Calculations on a vacancy of N next to a vacancy of Si in Si2N2O in Cmc21 (charge 0, spin 1/2, about C1 symmetry) with DD-PBE0 on HSE06 geometries yield a summed spin population Σρ(N) of 0.91 electrons, a summed spin population Σρ(O) of 0.08 electrons and a summed spin population Σρ(Si) of 0.01 electrons.
Calculations on a silicon–nitrogen divacancy (V_Si–V_N) in beta-Si₃N₄ (defect charge 0, S = 1/2, N position (3 × Si, d_avg = 1.73 Å), ~Cs point symmetry) with r²SCAN on HSE06 geometries yield a summed spin population Σρ(N) of 0.99 electrons and a summed spin population Σρ(Si) of 0.01 electrons.